Simulation summary

Within r²SCAN, an O atom (bonded to 1 In, 1 Ga and 1 Zn; 2.93 Å from the defect) at interstitial H (charge -1; as H on metal; nearest metals Ga at 1.7 Å, Zn at 1.8 Å, Ga at 2.9 Å, Zn at 2.9 Å and Ga at 3.2 Å) in amorphous form of InGaZnO4 (remark: not checked against measurements; a learned potential made the glass; usually not the lowest form at this charge; without the cell's charged background, about 0.2 eV higher per unit of positive charge; with the core hole its sign may differ) is found to have an O 1s BE shift (initial state only) vs. mean O BE of the defect-free film of -0.36 eV and a ΔEB(O 1s, initial state) with respect to the same site in the defect-free cell of -0.04 eV. Within r²SCAN, an O atom (bonded to 4 In; 3.45 Å from the defect) at interstitial H (charge -1; as a hydroxyl; nearest metals In at 2.6 Å, In at 2.7 Å, In at 2.7 Å, In at 2.8 Å and In at 2.9 Å) in amorphous form of In2O3 (remark: not checked against measurements; a learned potential made the glass; it may ionize in a larger cell; metals trap two of the electrons, and in HSE06 such forms are almost never as stable as charge +1; without the cell's charged background, about 0.2 eV higher per unit of positive charge; with the core hole its sign may differ) is found to have an O 1s BE shift (initial state only) vs. mean O BE of the defect-free film of 0.13 eV and a ΔEB(O 1s, initial state) with respect to the same site in the defect-free cell of -0.40 eV. An O atom (bonded to 2 In and 2 Ga; 3.63 Å from the defect) at interstitial H (charge +1; as a hydroxyl; nearest metals Ga at 2.4 Å, Ga at 2.5 Å, In at 2.5 Å, In at 2.6 Å and Ga at 3.1 Å) in amorphous In-Ga mixed oxide with a molar In-to-Ga ratio of 1:1 was studied in r²SCAN (remark: not checked against measurements; a learned potential made the glass; without the cell's charged background, about 0.2 eV higher per unit of positive charge; with the core hole its sign may differ), where its O 1s BE shift (initial state only) vs. mean O BE of the defect-free film equals -0.17 eV and its ΔEB(O 1s, initial state) with respect to the same site in the defect-free cell equals 0.04 eV. Within r²SCAN, an O atom (bonded to 1 In, 1 Ga and 2 Zn; 2.85 Å from the defect) at interstitial H (charge +1; as a hydroxyl; nearest metals Zn at 2.3 Å, Ga at 2.4 Å, Ga at 2.7 Å, Zn at 2.8 Å and Zn at 3.2 Å) in amorphous In-Ga-Zn oxide (In:Ga:Zn = 1:1:4) (remark: not checked against measurements; a learned potential made the glass; includes a lasting rearrangement of the glass; without the cell's charged background, about 0.2 eV higher per unit of positive charge; with the core hole its sign may differ) is found to have an O 1s BE shift (initial state only) vs. mean O BE of the defect-free film of -0.26 eV and a ΔEB(O 1s, initial state) with respect to the same site in the defect-free cell of -0.30 eV. Within r²SCAN, an O atom (bonded to 1 In and 3 Zn; 3.35 Å from the defect) at interstitial H (charge -1; as a hydroxyl; nearest metals Zn at 2.3 Å, Zn at 2.3 Å, Zn at 2.4 Å, Zn at 2.5 Å and Zn at 2.7 Å) in amorphous In-Zn mixed oxide with a molar In-to-Zn ratio of 1:3 (remark: not checked against measurements; a learned potential made the glass; it may ionize in a larger cell; metals trap two of the electrons, and in HSE06 such forms are almost never as stable as charge +1; includes a lasting rearrangement of the glass; without the cell's charged background, about 0.2 eV higher per unit of positive charge; with the core hole its sign may differ) is found to have an O 1s BE shift (initial state only) vs. mean O BE of the defect-free film of -0.21 eV and a ΔEB(O 1s, initial state) with respect to the same site in the defect-free cell of 0.03 eV. Within r²SCAN, an O atom (bonded to 2 Ga and 1 Zn; 3.71 Å from the defect) at interstitial H (charge +1; as a hydroxyl; nearest metals Zn at 2.4 Å, In at 2.4 Å, Zn at 2.6 Å, Ga at 2.7 Å and Zn at 2.9 Å) in amorphous In-Ga-Zn oxide (In:Ga:Zn = 2:2:1) (remark: not checked against measurements; a learned potential made the glass; without the cell's charged background, about 0.2 eV higher per unit of positive charge; with the core hole its sign may differ) is found to have an O 1s BE shift (initial state only) vs. mean O BE of the defect-free film of 0.03 eV and a ΔEB(O 1s, initial state) with respect to the same site in the defect-free cell of -0.14 eV. An O atom (bonded to 2 In and 1 Ga; 2.68 Å from the defect) at an O vacancy (charge +2; the missing O was bonded to 2 In and 2 Ga; nearest metals Ga at 2.2 Å, In at 2.3 Å, In at 2.5 Å, Ga at 2.8 Å and Zn at 3.3 Å) in amorphous 4:1:1 indium-gallium-zinc oxide was studied in r²SCAN (remark: not checked against measurements; a learned potential made the glass; includes a lasting rearrangement of the glass; without the cell's charged background, about 0.2 eV higher per unit of positive charge; with the core hole its sign may differ), where its O 1s BE shift (initial state only) vs. mean O BE of the defect-free film equals 0.61 eV and its ΔEB(O 1s, initial state) with respect to the same site in the defect-free cell equals 0.35 eV. An O atom (bonded to 1 In, 1 Ga and 2 Zn; 3.89 Å from the defect) at an O vacancy (charge 0; the missing O was bonded to 2 Ga and 1 Zn; nearest metals Ga at 1.4 Å, Ga at 1.7 Å, Zn at 2.0 Å, Zn at 3.0 Å and In at 3.2 Å) in amorphous 2:1:2 indium-gallium-zinc oxide was studied in r²SCAN (remark: not checked against measurements; a learned potential made the glass; with the core hole its sign may differ), where its O 1s BE shift (initial state only) vs. mean O BE of the defect-free film equals 0.09 eV and its ΔEB(O 1s, initial state) with respect to the same site in the defect-free cell equals 0.03 eV. Within r²SCAN, an O atom (bonded to 1 In, 1 Ga and 1 Zn; 2.85 Å from the defect) at interstitial H (charge +1; as a hydroxyl; nearest metals Zn at 2.2 Å, Ga at 2.5 Å, In at 2.6 Å, In at 2.9 Å and In at 2.9 Å) in amorphous In-Ga-Zn oxide (In:Ga:Zn = 3:1:2) (remark: not checked against measurements; a learned potential made the glass; without the cell's charged background, about 0.2 eV higher per unit of positive charge; with the core hole its sign may differ) is found to have an O 1s BE shift (initial state only) vs. mean O BE of the defect-free film of 0.29 eV and a ΔEB(O 1s, initial state) with respect to the same site in the defect-free cell of 0.15 eV. An O atom (bonded to 1 In, 1 Ga and 2 Zn; 3.92 Å from the defect) at an O vacancy (charge +2; the missing O was bonded to 2 In and 1 Zn; nearest metals Zn at 2.0 Å, In at 2.4 Å, In at 2.5 Å, In at 3.4 Å and In at 3.5 Å) in amorphous 5:1:3 indium-gallium-zinc oxide was studied in r²SCAN (remark: not checked against measurements; a learned potential made the glass; without the cell's charged background, about 0.2 eV higher per unit of positive charge; with the core hole its sign may differ), where its O 1s BE shift (initial state only) vs. mean O BE of the defect-free film equals 0.48 eV and its ΔEB(O 1s, initial state) with respect to the same site in the defect-free cell equals 0.20 eV. An O atom (bonded to 2 In and 2 Zn; 2.95 Å from the defect) at an O vacancy holding one H (charge +1; as H on metal; the missing O was bonded to 2 In and 2 Ga; nearest metals Ga at 1.8 Å, Ga at 2.1 Å, In at 2.5 Å, In at 2.5 Å and Zn at 3.2 Å) in amorphous 4:2:3 indium-gallium-zinc oxide was studied in r²SCAN (remark: not checked against measurements; a learned potential made the glass; without the cell's charged background, about 0.2 eV higher per unit of positive charge; with the core hole its sign may differ), where its O 1s BE shift (initial state only) vs. mean O BE of the defect-free film equals 0.06 eV and its ΔEB(O 1s, initial state) with respect to the same site in the defect-free cell equals 0.02 eV. Within r²SCAN, an O atom (bonded to 4 In; 3.53 Å from the defect) at interstitial H (charge -1; as a hydroxyl; nearest metals In at 2.6 Å, Ga at 2.8 Å, Ga at 2.8 Å, In at 2.9 Å and Ga at 3.0 Å) in amorphous In-Ga mixed oxide with a molar In-to-Ga ratio of 3:1 (remark: not checked against measurements; a learned potential made the glass; it may ionize in a larger cell; metals trap two of the electrons, and in HSE06 such forms are almost never as stable as charge +1; without the cell's charged background, about 0.2 eV higher per unit of positive charge; with the core hole its sign may differ) is found to have an O 1s BE shift (initial state only) vs. mean O BE of the defect-free film of 0.41 eV and a ΔEB(O 1s, initial state) with respect to the same site in the defect-free cell of -0.25 eV. Within r²SCAN, an O atom (bonded to 1 In and 2 Ga; 3.35 Å from the defect) at an O vacancy (charge +2; the missing O was bonded to 1 In, 1 Ga and 2 Zn; nearest metals Zn at 1.9 Å, Ga at 2.0 Å, In at 2.0 Å, Zn at 2.7 Å and Zn at 3.7 Å) in amorphous 2:1:1 indium-gallium-zinc oxide (remark: not checked against measurements; a learned potential made the glass; includes a lasting rearrangement of the glass; without the cell's charged background, about 0.2 eV higher per unit of positive charge; with the core hole its sign may differ) is found to have an O 1s BE shift (initial state only) vs. mean O BE of the defect-free film of 0.17 eV and a ΔEB(O 1s, initial state) with respect to the same site in the defect-free cell of -0.06 eV. An O atom (bonded to 3 Ga; 3.64 Å from the defect) at interstitial H (charge +1; as a hydroxyl; nearest metals Ga at 2.2 Å, Ga at 2.3 Å, Ga at 2.6 Å, Ga at 2.9 Å and Ga at 2.9 Å) in amorphous form of Ga2O3 was studied in r²SCAN (remark: not checked against measurements; a learned potential made the glass; includes a lasting rearrangement of the glass; without the cell's charged background, about 0.2 eV higher per unit of positive charge; with the core hole its sign may differ), where its O 1s BE shift (initial state only) vs. mean O BE of the defect-free film equals 0.63 eV and its ΔEB(O 1s, initial state) with respect to the same site in the defect-free cell equals 0.56 eV. An O atom (neighbours Zn at 1.89 Å (which has 4 O), Zn at 1.92 Å (4 O), Zn at 1.96 Å (4 O), Zn at 2.04 Å (5 O); 3.36 Å from the defect) at an O vacancy (charge +2; the missing O was bonded to 4 Zn; nearest metals Zn at 1.7 Å, Zn at 2.1 Å, Zn at 2.9 Å, Zn at 2.9 Å and Zn at 3.0 Å) in amorphous In-Zn mixed oxide with a molar In-to-Zn ratio of 1:5 was studied in r²SCAN (remark: not checked against measurements; a learned potential made the glass; without the cell's charged background, about 0.2 eV higher per unit of positive charge; with the core hole its sign may differ), where its O 1s BE shift (initial state only) vs. mean O BE of the defect-free film equals -0.49 eV and its ΔEB(O 1s, initial state) with respect to the same site in the defect-free cell equals -0.59 eV. Within r²SCAN, an O atom (bonded to 1 In, 1 Ga and 1 Zn; to 1 In, 1 Ga and 2 Zn without the defect; 2.88 Å from the defect) at an O vacancy holding one H (charge +1; as H on metal; the missing O was bonded to 1 In and 2 Zn; nearest metals Zn at 1.8 Å, In at 2.0 Å, Zn at 2.8 Å, Zn at 2.9 Å and Zn at 3.0 Å) in amorphous In-Ga-Zn oxide (In:Ga:Zn = 1:1:2) (remark: not checked against measurements; a learned potential made the glass; without the cell's charged background, about 0.2 eV higher per unit of positive charge; with the core hole its sign may differ) is found to have an O 1s BE shift (initial state only) vs. mean O BE of the defect-free film of -0.34 eV and a ΔEB(O 1s, initial state) with respect to the same site in the defect-free cell of -0.50 eV. Within r²SCAN, an O atom (bonded to 2 In, 1 Ga and 1 Zn; 3.53 Å from the defect) at an O vacancy (charge 0; the missing O was bonded to 3 In; nearest metals In at 1.7 Å, In at 2.0 Å, In at 2.6 Å, Zn at 3.3 Å and In at 3.6 Å) in amorphous In-Ga-Zn oxide (In:Ga:Zn = 3:1:1) (remark: not checked against measurements; a learned potential made the glass; with the core hole its sign may differ) is found to have an O 1s BE shift (initial state only) vs. mean O BE of the defect-free film of -0.26 eV and a ΔEB(O 1s, initial state) with respect to the same site in the defect-free cell of -0.21 eV. An O atom (bonded to 1 In, 1 Ga and 2 Zn; 3.13 Å from the defect) at an O vacancy (charge +2; the missing O was bonded to 1 In, 1 Ga and 1 Zn; nearest metals Ga at 2.3 Å, Zn at 2.4 Å, In at 2.5 Å, Ga at 2.7 Å and Zn at 3.2 Å) in amorphous 1:3:6 indium-gallium-zinc oxide was studied in r²SCAN (remark: not checked against measurements; a learned potential made the glass; without the cell's charged background, about 0.2 eV higher per unit of positive charge; with the core hole its sign may differ), where its O 1s BE shift (initial state only) vs. mean O BE of the defect-free film equals 0.02 eV and its ΔEB(O 1s, initial state) with respect to the same site in the defect-free cell equals 0.02 eV. Within r²SCAN, an O atom (neighbours Ga at 1.82 Å (which has 3 O), Ga at 1.87 Å (4 O), Ga at 1.98 Å (4 O); 2.84 Å from the defect) at an O vacancy holding one H (charge +1; as H on metal; the missing O was bonded to 2 Ga and 1 Zn; nearest metals Ga at 2.0 Å, Ga at 2.0 Å, Zn at 2.9 Å, Ga at 3.2 Å and Ga at 3.3 Å) in amorphous 1:3:2 indium-gallium-zinc oxide (remark: not checked against measurements; a learned potential made the glass; without the cell's charged background, about 0.2 eV higher per unit of positive charge; with the core hole its sign may differ) is found to have an O 1s BE shift (initial state only) vs. mean O BE of the defect-free film of 0.51 eV and a ΔEB(O 1s, initial state) with respect to the same site in the defect-free cell of 0.53 eV. An O atom (bonded to 3 Ga; 2.22 Å from the defect) at an O vacancy holding one H (charge -1; as H on metal; the missing O was bonded to 3 Ga; nearest metals Ga at 1.4 Å, Ga at 1.6 Å, Ga at 2.2 Å, Ga at 3.4 Å and Zn at 3.4 Å) in amorphous Ga-Zn mixed oxide with a molar Ga-to-Zn ratio of 2:1 was studied in r²SCAN (remark: not checked against measurements; a learned potential made the glass; metals trap two of the electrons, and in HSE06 such forms are almost never as stable as charge +1; without the cell's charged background, about 0.2 eV higher per unit of positive charge; with the core hole its sign may differ), where its O 1s BE shift (initial state only) vs. mean O BE of the defect-free film equals 0.30 eV and its ΔEB(O 1s, initial state) with respect to the same site in the defect-free cell equals -0.34 eV. An O atom (bonded to 1 Ga and 2 Zn; 2.86 Å from the defect) at an O vacancy holding one H (charge +1; as H on metal; the missing O was bonded to 1 Ga and 2 Zn; nearest metals Ga at 1.9 Å, Zn at 2.0 Å, Zn at 2.6 Å, Zn at 2.8 Å and Zn at 2.9 Å) in amorphous Ga-Zn mixed oxide with a molar Ga-to-Zn ratio of 1:5 was studied in r²SCAN (remark: not checked against measurements; a learned potential made the glass; includes a lasting rearrangement of the glass; without the cell's charged background, about 0.2 eV higher per unit of positive charge; with the core hole its sign may differ), where its O 1s BE shift (initial state only) vs. mean O BE of the defect-free film equals -0.24 eV and its ΔEB(O 1s, initial state) with respect to the same site in the defect-free cell equals 0.14 eV.